Simulation summary

Compound	Symmetry	Case	Theory	Strain normal to the (10-10) plane [%]
palmierite-type O₈Sr₃V₂	-	-3% biaxial strain in the (10-10) plane	r2SCAN meta-GGA	3.191
rhombohedral MgSSeZn	R3m	-1.5% biaxial strain in the (10-10) plane	r2SCAN meta-GGA	1.370
rhombohedral CdS₂Te₃Zn₄	R3m	-1.6% biaxial strain in the (10-10) plane	HSE06 hybrid DFT	1.357
LuCuO2	R-3m	-1% biaxial strain in the (10-10) plane	HSE06 hybrid DFT	0.792
InGaN2	R-3m	+1.6% biaxial strain in the (10-10) plane	r2SCAN meta-GGA	-1.117
rhombohedral Pb₄SSnTe₄	R3̄m	+2% biaxial strain in the (10-10) plane	HSE06 hybrid DFT	-1.681
delafossite AgAlO2	R-3m	-0.75% biaxial strain in the (10-10) plane	r2SCAN meta-GGA	0.376
In3Al2As3Sb2	R3m	+3% biaxial strain in the (10-10) plane	r2SCAN meta-GGA	-2.018
rhombohedral S₃SeTeZn₅	R3m	-1.5% biaxial strain in the (10-10) plane	r2SCAN meta-GGA	1.201
rhombohedral CdHgSTe	R3m	-3.6% biaxial strain in the (10-10) plane	r2SCAN meta-GGA	4.032
rhombohedral Ga₂O₅Zn₂	R3m	+1.5% biaxial strain in the (10-10) plane	HSE06 hybrid DFT	-1.598
rhombohedral BLaN₂	R3̄m	-2.25% biaxial strain in the (10-10) plane	r2SCAN meta-GGA	2.003
rhombohedral Al₄As₄CdS	R3m	+0.5% biaxial strain in the (10-10) plane	DFT (PBEsol)	-0.371
rhombohedral Al₂AsIn₃Sb₄	R3m	-1% biaxial strain in the (10-10) plane	DFT (PBEsol)	0.814